Calculated properties

## ScOCl, sheet
LDA results
IP: 8.48 eV

## CsAuTe [#51], (001) surface plane, 7.3 Å film
HSE03+SOC results
IP: 3.60 eV